First-principles data

[HSE] Pb6Se5Te (Pmmm, #47), neutral Te antisite on the Se site (site 3 of 3), 24-atom supercell: calculated largest Eg near the Fermi energy = 0.695 eV, calculated HOMO-LUMO energy gap ΔEHL = 0.695 eV
[r2SCAN0] Hf2C (Fd-3m), Ti substituting for Hf, 1 in 32: calculated largest Eg near the Fermi energy = 0.921 eV, calculated HOMO-LUMO energy gap ΔEHL = 0.921 eV
[B3LYP] HP2-SiS2 (P21/c, #14): calculated largest Eg near the Fermi energy = 4.382 eV, calculated HOMO-LUMO energy gap ΔEHL = 4.382 eV
[vdW-DF2] ScInZnSe3 (P21/m): calculated largest Eg near the Fermi energy = 0.974 eV, calculated HOMO-LUMO energy gap ΔEHL = 0.974 eV